Q: What does GFN1-xTB (tight binding) give for PbGe$_9$ (Imm2)?
A: The volume per atom is 25.7 Å³ per atom.

Task: estimate the GGA-PBEsol result for W$_2$NbTaO$_8$ (Cmm2) (-2% equibiaxial strain in (010)).
Answer: volume per atom 11.0 Å³ per atom